Computed values

Calculations on Y$_{24}$Al$_7$OsO$_{48}$ [Cm, no. 8] with r²SCAN yield a density of 5.19 g/cm³, an energy above competing phases of 55 meV/atom and a cohesive energy of 6.98 eV/atom.
With r²SCAN, we obtain for SrCuSeF [P4/nmm, no. 129] a density of 5.70 g/cm³, an energy above competing phases of -14 meV/atom and a cohesive energy of 4.53 eV/atom.
With r²SCAN, we obtain for Ta3Pd7Au2 [I4/mmm] a density of 14.93 g/cm³, an energy above competing phases of 22 meV/atom, a cohesive energy of 5.34 eV/atom and a states at Fermi level of 0.42 per eV per atom.
Calculations on MgScCrS4 [Imma] with r²SCAN yield a density of 2.93 g/cm³, an energy above competing phases of 27 meV/atom and a cohesive energy of 4.63 eV/atom.
With r²SCAN, we obtain for Mg$_2$Rh$_3$Sn [Cmmm, no. 65] a density of 8.60 g/cm³, an energy above competing phases of 40 meV/atom, a cohesive energy of 4.46 eV/atom and a states at Fermi level of 0.26 per eV per atom.
Calculations on GdPd [Pm$\bar{3}$m, no. 221] with r²SCAN yield a density of 9.98 g/cm³, an energy above competing phases of 49 meV/atom, a cohesive energy of 4.86 eV/atom and a states at Fermi level of 0.63 per eV per atom.
With HSE06+D3, we obtain for CuGeAsTe [R3m] a density of 5.99 g/cm³ and an energy above competing phases of 70 meV/atom.
Calculations on CuInTe$_2$ [I$\bar{4}$2d, no. 122] with r²SCAN yield a density of 5.94 g/cm³, an energy above competing phases of -31 meV/atom and a cohesive energy of 3.07 eV/atom. As measured, it has a density of 6.1 g/cm³ (chalcopyrite) and a cohesive energy of 2.78 eV per atom (heat of atomization).
With r²SCAN, we obtain for ThGeO$_4$ [I4$_1$/amd, no. 141] a density of 7.09 g/cm³, an energy above competing phases of -9 meV/atom and a cohesive energy of 6.55 eV/atom. Measurements on ThGeO4 (I41/amd) find a density of 7.08 g/cm³ (zircon (β), directly measured density).
Calculations on Rb$_{16}$Hg$_7$PdF$_{32}$ [P4/mmm, no. 123] with r²SCAN0 yield a density of 5.16 g/cm³ and an energy above competing phases of 5 meV/atom.
Calculations on Ba$_{12}$MnRu$_3$O$_{28}$ [P1, no. 1] with r²SCAN yield a density of 5.87 g/cm³, an energy above competing phases of 176 meV/atom and a cohesive energy of 4.89 eV/atom.
Calculations on Er$_2$ZnGe$_3$ [Pnma, no. 62] with r²SCAN yield a density of 8.45 g/cm³, an energy above competing phases of 2 meV/atom and a states at Fermi level of 0.17 per eV per atom.
Calculations on YRuSn2 [Cmcm] with r²SCAN yield a density of 8.19 g/cm³, an energy above competing phases of -21 meV/atom, a cohesive energy of 4.77 eV/atom and a states at Fermi level of 0.38 per eV per atom.
With r²SCAN, we obtain for AlIrO$_4$ [P2$_1$/c, no. 14] a density of 8.02 g/cm³, an energy above competing phases of 12 meV/atom, a cohesive energy of 5.55 eV/atom and a states at Fermi level of 0.13 per eV per atom.
With r²SCAN, we obtain for SrCdSi$_2$P$_4$ [I$\bar{4}$, no. 82] a density of 3.58 g/cm³, an energy above competing phases of 96 meV/atom and a cohesive energy of 3.69 eV/atom.
Calculations on Ru$_2$VGa [Fm$\bar{3}$m, no. 225] with r²SCAN yield a density of 10.06 g/cm³, an energy above competing phases of -145 meV/atom, a cohesive energy of 5.58 eV/atom and a states at Fermi level of 0.13 per eV per atom.
Calculations on Ca$_4$Mn$_3$O$_{10}$ [Pbca, no. 61] with r²SCAN+U yield a density of 4.37 g/cm³ and an energy above competing phases of 7 meV/atom.
With r²SCAN, we obtain for HfCrSi [Pnma, no. 62] (NSP calculation) a density of 9.56 g/cm³, a cohesive energy of 5.37 eV/atom and a states at Fermi level of 0.459 per eV per atom.
With r²SCAN, we obtain for Pb$_3$O$_5$ [Cmce, no. 64] a density of 9.55 g/cm³, an energy above competing phases of 53 meV/atom and a cohesive energy of 3.83 eV/atom.
Calculations on ScTe2 [P-3m1] with vdW-DF3-opt2 yield a density of 5.68 g/cm³, an energy above competing phases of 119 meV/atom and a states at Fermi level of 0.65 per eV per atom.
With r²SCAN, we obtain for CaAl$_2$As$_2$ [R$\bar{3}$m, no. 166] a density of 3.48 g/cm³, an energy above competing phases of 34 meV/atom and a cohesive energy of 3.83 eV/atom.
With r²SCAN, we obtain for BaBe2N2 [I4/mcm] a density of 4.53 g/cm³, an energy above competing phases of -111 meV/atom and a cohesive energy of 4.98 eV/atom.
With r²SCAN, we obtain for Y2AgSe [Cmcm] a density of 6.17 g/cm³, an energy above competing phases of -7 meV/atom, a cohesive energy of 4.59 eV/atom and a states at Fermi level of 0.50 per eV per atom.
Calculations on Fe$_4$Al$_3$Si [P4/mmm, no. 123] with r²SCAN yield a density of 5.82 g/cm³, an energy above competing phases of 30 meV/atom, a cohesive energy of 4.49 eV/atom and a states at Fermi level of 0.38 per eV per atom.
With r²SCAN, we obtain for tetragonal Al8Cu4Nd [I4/mmm] a density of 5.15 g/cm³, an energy above competing phases of -3 meV/atom and a states at Fermi level of 0.24 per eV per atom.
With r²SCAN, we obtain for Ag$_2$InGaS$_4$ [I$\bar{4}$2m, no. 121] a density of 4.78 g/cm³, an energy above competing phases of 19 meV/atom and a cohesive energy of 3.42 eV/atom.
Calculations on ZrNb$_3$C$_4$ [R$\bar{3}$m, no. 166] with r²SCAN+rVV10 yield a density of 7.48 g/cm³, an energy above competing phases of 3 meV/atom, a cohesive energy of 7.91 eV/atom and a states at Fermi level of 0.33 per eV per atom.
With r²SCAN+rVV10, we obtain for InClF2 [P42/mnm] a density of 4.53 g/cm³, an energy above competing phases of 10 meV/atom and a cohesive energy of 3.80 eV/atom.
Calculations on Co$_2$Ge [Pnma, no. 62] with r²SCAN yield a density of 9.30 g/cm³, an energy above competing phases of 81 meV/atom, a cohesive energy of 4.43 eV/atom and a states at Fermi level of 0.58 per eV per atom. As measured, Co2Ge (hexagonal, P63/mmc) has a density of 8.91 g/cm³.
Calculations on Y$_3$Cu$_2$Al$_7$ [R$\bar{3}$m, no. 166] with r²SCAN yield a density of 4.41 g/cm³, an energy above competing phases of -8 meV/atom, a cohesive energy of 4.31 eV/atom and a states at Fermi level of 0.40 per eV per atom.
Calculations on rocksalt HoTe (NSP calculation) with r²SCAN+rVV10 yield a density of 8.65 g/cm³ and a states at Fermi level of 0.526 per eV per atom.
With r²SCAN, we obtain for BiAlTeO$_6$ [P312, no. 149] a density of 6.81 g/cm³, an energy above competing phases of -12 meV/atom and a cohesive energy of 4.63 eV/atom.